Calculated properties

With a learned potential (on structures that it relaxed and DFT didn't), we obtain for orthorhombic indium vanadate (ion: H, by: interstitial, directions: 1) a migration barrier for interstitial H along the easiest path, by a learned potential of 0.24 eV.
Calculations on tetragonal barium peroxide (ion: H, by: interstitial, directions: 1) with a learned potential (on structures that it relaxed and DFT didn't) yield a migration barrier for interstitial H along the easiest path, by a learned potential of 0.35 eV.